When Ba$_{2}$Ir$_{2}$InSn$_{3}$ [Cm] is calculated with DFT (r2SCAN), the Ba 5p PDOS per atom integrated over occupied states is 6.0, the E$_{F}$-referenced center of mass of the occupied Ba 5p partial DOS is -13.75 eV, the Ir 5d PDOS per atom integrated over occupied states is 8.3, the E$_{F}$-referenced center of mass of the occupied Ir 5d partial DOS is -2.30 eV, the In 5s PDOS per atom integrated over occupied states is 1.3 and the E$_{F}$-referenced center of mass of the occupied In 5s partial DOS is -5.46 eV. When MgRh$_{2}$In$_{2}$ [Imma] is calculated with DFT (r2SCAN), the Rh 4d PDOS per atom integrated over occupied states is 8.6, the E$_{F}$-referenced center of mass of the occupied Rh 4d partial DOS is -2.25 eV, the In 5s PDOS per atom integrated over occupied states is 1.1, the E$_{F}$-referenced center of mass of the occupied In 5s partial DOS is -6.06 eV, the In 5p PDOS per atom integrated over occupied states is 2.1 and the E$_{F}$-referenced center of mass of the occupied In 5p partial DOS is -3.28 eV. When MgZr$_{3}$Pd$_{4}$ [I4/mmm] is calculated with DFT (r2SCAN), the Zr 4d PDOS per atom integrated over occupied states is 3.0, the E$_{F}$-referenced center of mass of the occupied Zr 4d partial DOS is -2.35 eV, the Pd 4d PDOS per atom integrated over occupied states is 9.3 and the E$_{F}$-referenced center of mass of the occupied Pd 4d partial DOS is -3.68 eV. We ran DFT (r2SCAN) on Ca2FeAlPO3 [P4/nmm] and found that its O 2p PDOS per atom integrated over occupied states is 5.3 and its E$_{F}$-referenced center of mass of the occupied O 2p partial DOS is -4.58 eV. We ran DFT (r2SCAN) on Ce$_{2}$Ir$_{3}$Cu [R-3m] and found that its Cu 3d PDOS per atom integrated over occupied states is 9.6 and its E$_{F}$-referenced center of mass of the occupied Cu 3d partial DOS is -3.40 eV. When Cu$_{3}$Ni(OH)$_{6}$Br$_{2}$ [R-3m] is calculated with r2SCAN+U, the H 1s PDOS per atom integrated over occupied states is 0.3, the centroid of the occupied H 1s PDOS (E$_{VBM}$ = 0) is -6.14 eV, the Br 4p PDOS per atom integrated over occupied states is 5.6 and the centroid of the occupied Br 4p PDOS (E$_{VBM}$ = 0) is -1.26 eV. We ran r2SCAN+U on AlRhNpO$_{6}$ [P4$_{2}$nm] and found that its Al 3p PDOS per atom integrated over occupied states is 0.6, its centroid of the occupied Al 3p PDOS (E$_{VBM}$ = 0) is -5.22 eV, its Rh 4d PDOS per atom integrated over occupied states is 7.2, its centroid of the occupied Rh 4d PDOS (E$_{VBM}$ = 0) is -2.46 eV, its Np 6d PDOS per atom integrated over occupied states is 1.6 and its centroid of the occupied Np 6d PDOS (E$_{VBM}$ = 0) is -4.92 eV. We ran DFT (r2SCAN) on SrZr(PO$_{4}$)$_{2}$ [P-1] and found that its Zr 4d PDOS per atom integrated over occupied states is 1.7, its centroid of the occupied Zr 4d PDOS (E$_{VBM}$ = 0) is -3.95 eV, its P 3p PDOS per atom integrated over occupied states is 1.0, its centroid of the occupied P 3p PDOS (E$_{VBM}$ = 0) is -4.82 eV, its O 2p PDOS per atom integrated over occupied states is 5.0 and its centroid of the occupied O 2p PDOS (E$_{VBM}$ = 0) is -2.57 eV. When Pb$_{2}$UO$_{5}$ [C2/c] is calculated with DFT (r2SCAN), the Pb 6s PDOS per atom integrated over occupied states is 1.8, the centroid of the occupied Pb 6s PDOS (E$_{VBM}$ = 0) is -5.50 eV, the Pb 6p PDOS per atom integrated over occupied states is 0.9, the centroid of the occupied Pb 6p PDOS (E$_{VBM}$ = 0) is -3.04 eV, the U 6d PDOS per atom integrated over occupied states is 1.7 and the centroid of the occupied U 6d PDOS (E$_{VBM}$ = 0) is -3.58 eV. We ran DFT (r2SCAN) on Au$_{8}$Zn$_{3}$Ga$_{2}$ [Cmmm] and found that its Au 5d PDOS per atom integrated over occupied states is 9.7, its E$_{F}$-referenced center of mass of the occupied Au 5d partial DOS is -4.74 eV, its Zn 3d PDOS per atom integrated over occupied states is 10, its E$_{F}$-referenced center of mass of the occupied Zn 3d partial DOS is -7.79 eV, its Ga 4s PDOS per atom integrated over occupied states is 1.4 and its E$_{F}$-referenced center of mass of the occupied Ga 4s partial DOS is -7.10 eV. When LaZn$_{10}$Al$_{2}$ [Fmmm] is calculated with DFT (r2SCAN), the Al 3p PDOS per atom integrated over occupied states is 3.1 and the E$_{F}$-referenced center of mass of the occupied Al 3p partial DOS is -4.19 eV. When K3CdNi2F9 [P-3m1] is calculated with r2SCAN+U, the K 3p PDOS per atom integrated over occupied states is 6.0, the centroid of the occupied K 3p PDOS (E$_{VBM}$ = 0) is -10.75 eV, the Cd 4d PDOS per atom integrated over occupied states is 9.9, the centroid of the occupied Cd 4d PDOS (E$_{VBM}$ = 0) is -5.41 eV, the Ni 3d PDOS per atom integrated over occupied states is 8.1 and the centroid of the occupied Ni 3d PDOS (E$_{VBM}$ = 0) is -1.34 eV. We ran r2SCAN+rVV10 on TbNpPo$_{4}$ [Imm2] and found that its Po 6p PDOS per atom integrated over occupied states is 4.3 and its E$_{F}$-referenced center of mass of the occupied Po 6p partial DOS is -2.20 eV. We ran DFT (r2SCAN) on NiMnPdS$_{4}$ [Imma] and found that its Ni 3d PDOS per atom integrated over occupied states is 8.5, its E$_{F}$-referenced center of mass of the occupied Ni 3d partial DOS is -2.79 eV, its Mn 3d PDOS per atom integrated over occupied states is 5.3, its E$_{F}$-referenced center of mass of the occupied Mn 3d partial DOS is -3.61 eV, its Pd 4d PDOS per atom integrated over occupied states is 9.0 and its E$_{F}$-referenced center of mass of the occupied Pd 4d partial DOS is -3.02 eV. We ran DFT (r2SCAN) on ScPdZnGa [F-43m] and found that its Sc 3d PDOS per atom integrated over occupied states is 2.1, its E$_{F}$-referenced center of mass of the occupied Sc 3d partial DOS is -2.19 eV, its Pd 4d PDOS per atom integrated over occupied states is 9.3, its E$_{F}$-referenced center of mass of the occupied Pd 4d partial DOS is -3.48 eV, its Zn 3d PDOS per atom integrated over occupied states is 9.9 and its E$_{F}$-referenced center of mass of the occupied Zn 3d partial DOS is -7.79 eV. We ran DFT (r2SCAN) on LaSc$_{2}$Cu$_{6}$ [P6/mmm] and found that its La 5d PDOS per atom integrated over occupied states is 2.7, its E$_{F}$-referenced center of mass of the occupied La 5d partial DOS is -2.61 eV, its La 4f PDOS per atom integrated over occupied states is 0.2, its E$_{F}$-referenced center of mass of the occupied La 4f partial DOS is -1.95 eV, its Sc 3d PDOS per atom integrated over occupied states is 1.8 and its E$_{F}$-referenced center of mass of the occupied Sc 3d partial DOS is -1.95 eV.